Calculated properties

Task: estimate the r2SCAN+rVV10 result for a bilayer of GaSe-type Ga2SSe (Se-Ga-Ga-S from the bottom) on ZrS2 in AbC CaaC stacking (sites lettered from the bottom, anions in capitals, strained to a common lattice) (remark: not checked against measurements).
Answer: energy relative to AbC AbbA stacking 69.59 meV per unit cell, distance from the top atomic plane of the lower layer to the bottom atomic plane of the upper layer 3.725 Å and electrostatic potential offset between vacuum plateaus (top minus bottom) -84.8 mV

Task: estimate the HSE06-D3(BJ) on r2SCAN+rVV10 geometries result for a bilayer of GaSe-type GaInS2 (S-In-Ga-S from the bottom) on SnS2 in AbC CaaC stacking (sites lettered from the bottom, anions in capitals, strained to a common lattice) (remark: not checked against measurements; sensitive to the layer spacing, which this method didn't relax).
Answer: energy relative to AbC AbbA stacking 105.74 meV per unit cell

Q: What does optB86b-vdW give for a bilayer of GaSe-type GaInS2 (S-Ga-In-S from the bottom) on SnSe2 midway between AbC AbbA and AbC BccB stacking (stacking sequence read from the bottom up, capital letters denote anions, lattice-matched by strain) (remark: not checked against measurements; sensitive to the choice of valence shells)?
A: The energy relative to AbC AbbA stacking is 20.29 meV per unit cell and the distance from the top atomic plane of the lower layer to the bottom atomic plane of the upper layer is 3.179 Å.

Task: estimate the HSE06-D3(BJ) on r2SCAN+rVV10 geometries result for a bilayer of GaSe-type GaInSe2 (Se-In-Ga-Se from the bottom) on SnSe2 in AbC CaaC stacking (stacking sequence read from the bottom up, capital letters denote anions, lattice-matched by strain) (remark: not checked against measurements; sensitive to the layer spacing, which this method didn't relax).
Answer: energy relative to AbC AbbA stacking 128.44 meV per unit cell

Q: What does optB86b-vdW give for a bilayer of GaSe-type Ga2SSe (Se-Ga-Ga-S from the bottom) on HfS2 in AbC BccB stacking (stacking sequence read from the bottom up, capital letters denote anions, lattice-matched by strain) (remark: not checked against measurements; sensitive to the choice of valence shells)?
A: The energy relative to AbC AbbA stacking is 12.22 meV per unit cell and the distance from the top atomic plane of the lower layer to the bottom atomic plane of the upper layer is 3.171 Å.